[SOGGA] Co2Pd3Ni2 [R3m, No. 160]: average DOS within approximately ±0.2 eV of the Fermi level = 1.228 states/eV per atom, spin polarization near the Fermi level = -70.54 %, largest local spin magnetic moment μ_spin = 1.939 Bohr magnetons
[DFT (r2SCAN)] (10-10)-oriented Ti6N2O surface [P-31m, No. 162], 4.5 Å film: average DOS within approximately ±0.2 eV of the Fermi level = 0.701 states/eV per atom
[DFT (r2SCAN)] (11-20)-oriented Ti6GaC surface [R-3, No. 148], 7.7 Å film: average DOS within approximately ±0.2 eV of the Fermi level = 1.184 states/eV per atom
[DFT-PBEsol] (110)-oriented half-Heusler HoAuPb surface, 4.8 Å film: average DOS within approximately ±0.2 eV of the Fermi level = 1.836 states/eV per atom, spin polarization near the Fermi level = -58.81 %, largest local spin magnetic moment μ_spin = 3.478 Bohr magnetons